Computed values

| Compound | System | Theory | Remark | Result |
|---|---|---|---|---|
| reaction Mo((CH3)3CNH)((CH3)3CN)(NH)* → Mo((CH3)3CN)2(NH)* + H* on Mo/N-terminated β-Mo2N(001) | - | rev-vdW-DF2 | this method missed its lab check | energy barrier for the surface reaction from the adsorbed initial state 1.03 eV |
| elementary step SiBr₂Cl* + * → SiBrCl* + Br* on TaSi₂(101̄2) with Si termination | - | RPBE//rev-vdW-DF2 | - | energy barrier for the surface reaction from the adsorbed initial state 0.18 eV |
| splitting of SiHN(CH₃)₂* into N(CH₃)₂* and SiH* on the C54-TiSi₂(111) surface with silicon as the outermost layer | - | optB88-vdW//rev-vdW-DF2 | the same calculation in rev-vdW-DF2 missed its lab check | energy barrier for the surface reaction from the adsorbed initial state 0.67 eV |
| SiH₂(CH₃)₂* fragmentation step giving SiH₂CH₃* + CH₃* on an Co(0001) slab | - | rev-vdW-DF2 | this method missed its lab check; the path may rise further; it probably has a faster way to split; only an estimate, as no saddle converged; further bonds break past the saddle | energy barrier for the surface reaction from the adsorbed initial state 0.08 eV; saddle-point energy with respect to the gaseous reactant -0.22 eV |
| surface reaction NH₃_ads → NH₂_ads + H_ads on Rh(111) with 7.9 × 10¹⁴ cm⁻² of preadsorbed NH | cell cross-section 1.01 nm^2 | rev-vdW-DF2 | this method missed its lab check on clean surfaces' barriers; the layer rearranges into a higher form than its reference, and a lower one may exist | energy barrier for the surface reaction from the adsorbed initial state 1.23 eV; reverse activation barrier from the separately adsorbed products 0.45 eV; saddle-point energy with respect to the gaseous reactant 0.91 eV |
| the reaction CHNH* → HCN* + H* on Mo(321) | - | optB88-vdW//rev-vdW-DF2 | the same calculation in rev-vdW-DF2 missed its lab check | energy barrier for the surface reaction from the adsorbed initial state 1.20 eV |
| reaction AlCpI2* → AlCpI* + I* on Al-terminated Al3Ta(110) | - | r2SCAN+rVV10//rev-vdW-DF2 | the same calculation in rev-vdW-DF2 missed its lab check; the top lies below the separated reactants or products | energy barrier for the surface reaction from the adsorbed initial state 0.28 eV; saddle-point energy with respect to the gaseous reactant -2.30 eV |
| the reaction Ta((CH3)3CNH2)(NH2)* → Ta(NH2)* + (CH3)3CNH2* on N-terminated ε-TaN(10-11) | - | rev-vdW-DF2 | this method missed its lab check | energy barrier for the surface reaction from the adsorbed initial state 1.17 eV |